{"compound": "alpha-Al₂O₃", "system": "F–Mg defect pair (F_O–Mg_Al), charge -1, spin 1/2, about C1 symmetry, nucleus: F with 1 Al at 1.73 Å and 1 Mg at 1.94 Å, part of the defect, 2.62 Å from the atom with the most spin", "method": "r2SCAN on HSE06 geometries", "remark": "this charge is never the stable one; in a test radical the isotropic part was over 25% off the all-electron value", "a_iso(¹⁹F) [MHz]": 1706, "¹⁹F dipolar hyperfine coupling T (A∥ = A_iso + 2T) [MHz]": 141}
{"compound": "InP (F-43m) with Ga replacing 1.56% of the In atoms (3.1×10²⁰ cm⁻³)", "system": "ordered neutral dopants, r2SCAN+rVV10 lattice parameters of the pristine host, spin-orbit coupling neglected", "method": "TASK on r2SCAN geometries", "remark": "not checked against measurements", "free carriers per dopant in the host bands": 0.00}
{"compound": "cubic Y2O3", "space_group": "Ia-3", "system": "Ge on Y's site next to a vacancy of O, charge -3, on the Y site with 6 O at 2.25 to 2.33 Å, atom: Ge with 1 O at 1.94 Å and 2 Y at 2.81 to 2.88 Å, part of the defect", "method": "HSE06 ΔSCF on r2SCAN geometries", "remark": "such values missed their lab check", "Ge 2p core-level shift with respect to Ge_Y in the +1 charge state [eV]": -5.00}
{"compound": "rutile TiO₂", "space_group": "P4₂/mnm, #136", "system": "Os replacing Ti (Os_Ti), charge +2, spin 1, about C2h symmetry, nucleus: O with 1 Os at 1.95 Å and 2 Ti at 2.00 to 2.01 Å, 1.95 Å from the atom with the most spin, mean of 2 alike", "method": "DD-PBE0 on HSE06 geometries", "isotropic ¹⁷O hyperfine constant A_iso [MHz]": -2.66, "¹⁷O anisotropic HFCC A_aniso (A∥ = A_iso + 2A_aniso) [MHz]": 5.83, "CQ(¹⁷O) [MHz]": -3.67, "atomic spin population (Voronoi partitioning) [electrons]": 0.141}
{"compound": "Mg/Zr co-substituted AlN in the layered hexagonal phase, kept flat, with cation-site fractions of 8.33% and 8.33%, respectively", "system": "in-plane lattice fixed to that of wurtzite (0001) at -1% biaxial strain, one Al₄₀Mg₄Zr₄N₄₈ special quasirandom structure", "method": "r2SCAN+rVV10", "effective coordination number (ECN) of N": 3.4, "mean bond length at N sites [Å]": 1.833}
{"compound": "4H-SiC(0001̄) surface with every top-layer C capped by one H, after 1.0 H per nm² are exchanged for F", "system": "reaction H(surface) + 1/2 F2(g) → F(surface) + 1/2 H2(g), 0.98 nm² supercell", "method": "rev-vdW-DF2//r2SCAN+rVV10", "remark": "r2SCAN+rVV10 missed its lab check on metals; on the hexagonally stacked one of this polytype's two terraces", "average ΔE of reaction over the coverage range from zero to the present coverage [eV]": -1.45}
{"compound": "HBr adsorbed on β-Si3N4(0001) with 6.0 Si-H and 6.0 NH per nm²", "system": "coverage 0.67 per nm², intact", "method": "RPBE-D3//r2SCAN+rVV10", "remark": "not checked against measurements; at best metastable, as a reacted form is lower in r2SCAN+rVV10", "binding energy to the surface (negative if bound) [eV]": -0.36}
{"compound": "gaseous B(SiH3)2", "system": "name: bis(silyl)boron", "method": "binary-encounter-Bethe (BEB) theory on G0W0 levels//ωB97X-D3(BJ)", "remark": "not checked against measurements", "Maxwell-averaged electron ionisation rate coefficient ⟨σv⟩ at Te = 2 eV [m³/s]": 5.2e-16, "Maxwell-averaged electron ionisation rate coefficient ⟨σv⟩ at Te = 3 eV [m³/s]": 3.6e-15, "Maxwell-averaged electron ionisation rate coefficient ⟨σv⟩ at Te = 5 eV [m³/s]": 2.1e-14, "Maxwell-averaged electron ionisation rate coefficient ⟨σv⟩ at Te = 10 eV [m³/s]": 9.8e-14}
{"compound": "Ru(Me-amd)(CO) adsorbed on Ru(10-15) precovered with 11.8 O per nm²", "system": "1.35 nm² cell, Me-amd: N,N'-dimethylacetamidinate", "method": "rev-vdW-DF2", "remark": "the search may have missed a lower arrangement of the layer", "Bader charge on the adsorbate (net) [e]": 1.06, "work function change upon adsorption, ΔΦ [eV]": -1.17, "highest harmonic vibrational frequency of the adsorbate [cm^-1]": 3067}
{"compound": "NiSi2", "space_group": "Fm-3m", "system": "W on Ni's site", "method": "PBEsol on r2SCAN geometries", "remark": "not checked against measurements", "W impurity formation energy, referenced to bulk W and bulk Ni [eV]": 2.20}
{"compound": "aqueous Si-N acid hydrolysis of SiF₃-N(SiH₃)₂ (SiN cluster model) with H₃O⁺", "system": "microsolvated with 1 extra H2O, 1 mol·L⁻¹ etchant, associative (via adduct)", "method": "r2SCAN-D4/SMD//B3LYP-D4", "remark": "this method missed its lab check; with so few waters the separated reactants lie too high, so the etchant seems too reactive", "relative free energy of the product complex (PC) at 25 °C, with the sum of the isolated reactants set to zero [kJ/mol]": -6.8}
{"compound": "TaSi2", "space_group": "P6222", "system": "free-standing 0.78 nm thick (10-11) film, 20 atomic layers, both faces Si-terminated and cut 0.67 Å above the next Si layer", "method": "RPBE on rescaled r2SCAN geometries", "remark": "this method missed its lab check on elements' work functions", "electron work function [eV]": 4.91}
{"compound": "tetragonal NbAs", "space_group": "I4₁md, #109", "system": "freestanding 2.95-nm-thick (001)-oriented thin film, non-symmetric slab, 20 layers of atoms, niobium-terminated upper face decorated with ordered fluorine adatoms (8.3 nm⁻²), at 300 K, current parallel to the more resistive <100> axis in the film plane", "method": "RPBE on rescaled r2SCAN geometries", "remark": "not checked against measurements", "G_ball/W (ΔEF = -0.2 eV) [G₀/nm]": 10.0, "G_ball/W (ΔEF = -0.1 eV) [G₀/nm]": 7.56, "G_ball/W (ΔEF = +0.1 eV) [G₀/nm]": 4.60, "G_ball/W (ΔEF = +0.2 eV) [G₀/nm]": 5.25}
{"compound": "amorphous In-Ga-Zn oxide (In:Ga:Zn = 2:3:1)", "system": "O atom (bonded to 2 In and 2 Ga; to 3 Ga without the defect; 2.54 Å from the defect) at interstitial H (charge -1; as a hydroxyl; nearest metals Ga at 2.3 Å, Zn at 2.5 Å, In at 2.6 Å, Ga at 3.1 Å and In at 3.1 Å)", "method": "r²SCAN", "remark": "not checked against measurements; a learned potential made the glass; metals trap two of the electrons, and in HSE06 such forms are almost never as stable as charge +1; includes a lasting rearrangement of the glass; without the cell's charged background, about 0.2 eV higher per unit of positive charge; with the core hole its sign may differ", "O 1s binding energy shift without final-state effects, relative to the O average in the defect-free film [eV]": -0.13, "O 1s binding energy shift in the initial-state approximation, relative to the same atom without the defect [eV]": -0.88}
{"compound": "non-crystalline In–Ga–Zn oxide with [In]:[Ga]:[Zn] = 5:1:6", "system": "O atom (bonded to 1 In and 3 Zn; 3.02 Å from the defect) at an O vacancy holding one H (charge -1; as H on metal; the missing O was bonded to 2 In and 2 Zn; nearest metals Zn at 2.0 Å, In at 2.0 Å, Zn at 2.2 Å, In at 2.4 Å and Zn at 3.1 Å)", "method": "LAK on r2SCAN geometries", "remark": "such values missed their lab check; a learned potential made the glass; it may ionize in a larger cell; metals trap two of the electrons, and in HSE06 such forms are almost never as stable as charge +1", "¹⁷O quadrupole coupling C_Q (eQV_zz/h) [MHz]": -1.84}
{"compound": "hexagonal CdSe", "space_group": "P6₃mc, #186", "system": "substitutional Te solute on the Se site at the (0001) deformation fault (I2), 0 charge state, referenced to the corresponding site in the bulk", "method": "r2SCAN (VASP)", "remark": "not checked against measurements", "segregation energy E_seg (negative if favorable) in locally cubic stacking, 0.4 Å from the fault center on the anion-face side [eV]": -0.009, "E_seg (cubic stacking, 3.1 Å from the fault midplane toward the cation face) [eV]": -0.006, "relative energy of the site in a hexagonally stacked layer 4.0 Å from the fault centre towards the anion-terminated face [eV]": -0.002, "relative energy of the site in a hexagonally stacked layer 11.1 Å from the fault centre towards the anion-terminated face [eV]": 0.000}
{"compound": "hexagonal La₂O₃", "space_group": "P3̄m1, #164", "system": "Al–vacancy defect pair (Al_La–V_O), charge +2, on the O site with 6 La at 2.73 Å and the O site with 4 La at 2.37 to 2.45 Å, atom: Al with 4 O at 1.80 to 1.82 Å, part of the defect", "method": "PBEsol ΔSCF on r2SCAN geometries", "remark": "such values missed their lab check, which had only other elements", "Al 2p core-level shift with respect to Al_La in the 0 charge state [eV]": 0.09}
{"compound": "Cu", "space_group": "Fm-3m", "system": "cleavage through a sheet of Al on Cu sites in the (111) plane, 18.09 Al per nm² or 1 per primitive cell of the plane, neutral cell, cut between atomic planes 2.06 Å apart", "method": "r2SCAN+rVV10 on r2SCAN geometries", "remark": "not checked against measurements", "rigid ΔW_sep per Al atom (doped minus pure crystal) [eV]": -0.25, "maximum traction under rigid separation (estimated at the r2SCAN peak-traction opening) [GPa]": 22.0, "relative change in maximum cleavage stress with respect to the pristine crystal, estimated at the separation where the r²SCAN traction peaks [%]": -8.5}
{"compound": "SiO2 on diamond(111)", "system": "Si atom (bonded to 4 O at 1.60 to 1.62 Å; 4.4 Å into the amorphous SiO2 from the interface) in a stack", "method": "PBEsol ΔSCF on HSE06 geometries", "remark": "atoms' shifts narrowly missed their lab check; one small model of the interface; the frozen core made Si's shifts 12% too large in test molecules", "Si 2p CLS vs. mean BE inside a-SiO₂ [eV]": -0.14, "initial-state Si 2p core-level shift with respect to the average line position inside the a-SiO₂ [eV]": -0.13, "final-state term of ΔEB(Si 2p) relative to the mean line inside the a-SiO₂ [eV]": -0.01}
{"compound": "SiH3CH3 adsorbed on Co/Si-terminated CoSi(100) precovered with 2.6 acac per nm²", "system": "1.56 nm² cell, acac: acetylacetonate", "method": "rev-vdW-DF2", "remark": "this method missed its lab check on clean surfaces", "ΔE_ads (negative for stable adsorption) [eV]": -0.35}
{"compound": "tetragonal RuO₂", "space_group": "P4₂/mnm, #136", "system": "(110) cleavage, structure type: rutile, bulk interlayer distance at the cut: 0.70 Å, termination: O on each side", "method": "r²SCAN", "remark": "not checked against measurements; alternating moments, which are left out, would lower it", "unrelaxed cleavage energy (total for both faces) [J/m2]": 3.34, "ideal cleavage strength (rigid separation) [GPa]": 31.4, "opening displacement at peak traction [Å]": 0.36, "rigid W_sep per broken bond [eV]": 2.05}
{"compound": "GB diffusion of Br in the Σ5 (310)[001] symmetric tilt GB of fcc Rh", "method": "GGA-PBEsol", "remark": "the same calculation in r2SCAN missed its lab check", "activation energy Q for diffusion parallel to [001], incl. any defect formation [eV]": 1.74, "activation energy Q for diffusion parallel to [13̄0], incl. any defect formation [eV]": 1.72, "activation energy in the easiest direction minus the bulk value [eV]": -1.60, "effective boundary activation energy with segregation, Qgb + E_seg, minus the bulk activation energy (lowest-Q direction) [eV]": -3.05}
{"compound": "monoclinic HfO2", "space_group": "P21/c", "system": "Sc on Hf's site next to a vacancy of O, charge -1, on the O site with 4 Hf at 2.14 to 2.25 Å, atom: Sc with 6 O at 2.06 to 2.31 Å, part of the defect", "method": "HSE06 ΔSCF on r2SCAN geometries", "remark": "such values missed their lab check, which had only other elements", "Sc 2p core-level shift with respect to Sc_Hf in the -1 charge state [eV]": -0.89}
{"compound": "clean InP(110) slab", "system": "N atom (bonded to 2 C and Hf; one of 2 alike) of intact adsorbed HfCp(NMe2)3, at a coverage of 0.68/nm²", "method": "r2SCAN+rVV10", "d(N–C) [Å]": 1.45, "d(N–Hf) [Å]": 2.04, "height along the surface normal, measured from the adsorbate-free slab's topmost heavy atom [Å]": 4.9}